monolayer HfSe2 on ZrC(100) / r2SCAN+rVV10 / Wad (unrelaxed) 0.733 J m⁻² / interlayer distance 2.993 Å / contact work function 3.979 eV / vacuum level shift on adding the 2D layer 0.859 eV